Calculated properties

- L10 NiFe in P4/mmm: optB86b-vdW theoretical band-gap energy 0.00 eV
- Ag2AsMn2S6 in C2/m: GGA-PBEsol (remark: not the ground state) theoretical band-gap energy 0.00 eV
- SnTiZr in I4/mmm, (100) surface plane, 4.0 Å slab: HISS theoretical band-gap energy 0.00 eV
- SnZr3 in Pm-3m, (111) surface plane, 7.6 Å slab: r2SCAN+SOC theoretical band-gap energy 0.00 eV; vs measured: bulk SnZr3 (A15, Pm-3n): band gap = 0 eV (a metal, no gap)
- Mg3MnO4 in I4/mmm: HSE (remark: not the ground state) theoretical band-gap energy 2.09 eV
- Sr2MnO3Cl in P4/nmm, (100) surface, 3.9 Å film: HSE theoretical band-gap energy 1.71 eV
- CoIr3Nb4 in Pm: GGA-PBEsol theoretical band-gap energy 0.00 eV
- IrRu in P-6m2: HSE theoretical band-gap energy 0.00 eV